Calculated properties

Task: estimate the M06-SX result for K2FeNiCl6 in C2 (remark: doubtful: it includes the strain energy of another functional's geometry).
Answer: alloy formation enthalpy from the C2/m parent compounds KFeCl3 and KNiCl3 -73.61 meV atom⁻¹